First-principles data

Cs2AgBiCl6 double perovskite by HSE06+D3 -> enthalpy of formation -1.56 eV/atom
Cs2 Pt3 Se4 in Fmmm, orthorhombic by GGA-PBE -> computed direct gap E_g^dir 1.40 eV